{"formula": "O vacancy near the Al2O3/As-terminated In0.5Ga0.5As(001) interface", "case": "3.6 Å into the amorphous Al2O3 from interface 1, the upper As-terminated (001) face of In0.5Ga0.5As against Al2O3, at a site bonded to 3 Al", "xc": "hybrid DFT (HSE06)", "remark": "one site in one model; shallow levels aren't counted", "charge state stable throughout the band gap of In0.5Ga0.5As [e]": 0.00}